DFT results

compound, symmetry, method, volume [A^3/atom]
Fe-Pt-Ni compound Fe4PtNi5, #10, SevenNet-0 (machine-learned potential), 11.7